1. rutile-based superlattice of TiO₂ and ZrO₂ layered parallel to the (110) plane, 1 and 3 cation planes in turn, stress-free, space group Pm, the ideal rutile cell's axes a ≤ b: PBEsol (remark: not checked against measurements) a-axis lattice constant 4.804 Å, b-axis length 4.804 Å, cell length c 3.198 Å, V/Z 36.89 Å3, largest departure of a unit-cell angle from 90° 0.7 °
2. few-layer MoSe₂ (N = 3) with an AbA-BcB-CaC stacking pattern, sites lettered from the bottom, anions in capitals: LDA (remark: not checked against measurements) vdW gap d_vdW between layers 1 and 2 from the bottom (atomic plane to atomic plane) 3.041 Å, vdW gap d_vdW between layers 2 and 3 from the bottom (atomic plane to atomic plane) 3.041 Å
3. Sr(C5Me5)2 adsorbed on hydroxylated α-Al2O3(0001), with 15.3 bridging OH per nm², coverage 0.73 per nm², intact: r2SCAN+rVV10 Q_Bader(adsorbate), net 0.02 e, ΔE_vac on adsorption -0.06 eV
4. Al(N(CH3)3) adsorbed on Cu(111): rev-vdW-DF2 nearest-neighbour Al_ads–Cu_surf distance 2.33 Å, Al-N bond length of the adsorbed species 2.06 Å, largest C-N bond length inside the adsorbate 1.49 Å
5. Al(CH₂CHCH₂)(N(CH₃)₂)2 on the Al/Rh-terminated RhAl(110) surface: optB88-vdW//rev-vdW-DF2 (remark: the same calculation in rev-vdW-DF2 missed its lab check) adsorption energy, with more negative values meaning stronger binding -3.28 eV, formation energy relative to Al(s), CH₄(g), NH₃(g) and H₂(g) 3.05 eV
6. wurtzite AlN with Y on 50% of the cation sites, stress-free, one quasi-random Al24Y24N48 cell, uniform polarization reversal through the layered hexagonal structure: LDA (remark: the same calculation in r2SCAN+rVV10 missed its lab check; real films switch at far lower fields) ideal coercive field from the steepest point of the switching energy profile, forward 12.6 MV/cm, E_c,int from the path's maximum slope, backward direction 12.9 MV/cm
7. R-type BN homobilayer with Ab Bc stacking, at -2% biaxial strain, sites lettered from the bottom, anions in capitals: LDA (remark: not checked against measurements) VBM relative to the vacuum level above -5.910 eV, conduction band edge E_c relative to the vacuum level on the upper side -1.471 eV
8. interstitial H near the a-ZrO₂/a-SiO₂ interface, 1.3 Å into the amorphous SiO2 from interface 1, bonded to 1 O at charge +1, bonded to 1 Si at charge -1: HSE06 (remark: one site in one model; shallow levels aren't counted; its depth differs with its charge) q(E_F = E_VBM), a-ZrO₂ 1 e, q(E_F = E_CBM), a-ZrO₂ -1 e
9. decomposition of surface-bound BCl₃ to surface-bound BCl₂ and chlorine adatom on Ir(111): harmonic transition-state theory on optB88-vdW//rev-vdW-DF2 (remark: the same calculation in rev-vdW-DF2 missed its lab check on barriers) log10 of the forward rate coefficient in s⁻¹ at 200 °C 12.1, log10 of the forward rate coefficient in s⁻¹ at 300 °C 12.2, log10 of the forward rate coefficient in s⁻¹ at 400 °C 12.4, lg(k_rev/s⁻¹) at 300 °C, site-normalised, unit coverages 7.9, log10 of the reaction probability per gas-surface collision at 300 °C 0.0
10. trigonal Te, substitutional Sn: r2SCAN+rVV10 with HSE06 band edges (remark: an unsure finite-size correction; spin-orbit coupling matters here, and is left out; this method missed its lab check) ε(−2/−1) − E_v 0.04 eV, E_c − ε(−2/−1) 0.57 eV
11. monoclinic HfO₂ (P2₁/c, No. 14), defect pair of Si at the Hf position and interstitial N, charge +1, C1 symmetry, local vibrational mode: the 4th highest of 4, mainly a stretch of O-Si: r2SCAN (remark: its lab check passed, but had no case like this) ²⁸Si→³⁰Si isotope shift of the harmonic frequency for the defect's Si atom -8.3 cm^-1, Δω_harm (¹⁶O → ¹⁸O at an O site 1.65 Å from the defect Si) -24.5 cm^-1
12. the gas-phase oxidative addition MoCp2 + H2O → MoHCp2(OH): transition-state theory with Eckart tunneling on ωB97M-V//ωB97X-D3(BJ) (remark: this method missed its lab check on rates; needs a change of spin, so may be far slower; may be far slower at low pressure) log10 of the per-collision reaction probability for the singlet pathway at 100 °C in the high-pressure limit -13.5, log10 of the per-collision reaction probability for the singlet pathway at 200 °C in the high-pressure limit -11.8, log10 of the per-collision reaction probability for the singlet pathway at 300 °C in the high-pressure limit -10.6, log10 of the per-collision reaction probability for the singlet pathway at 400 °C in the high-pressure limit -9.7